Simulation summary

scandium trialuminide (Pm-3m), vacancy–hydrogen complex (V_Sc–H_i), in a hole beside the vacant site
functional: GGA-PBEsol
remark: not checked against measurements
formation energy relative to that of H's most stable site (extreme Al-rich limit, where a native defect costs no energy): 0.00 eV
formation energy relative to that of H's most stable site (extreme Sc-rich limit, where a native defect costs no energy): 2.38 eV
formation energy relative to that of H's most stable site (chemical potentials midway between their two extremes): 1.11 eV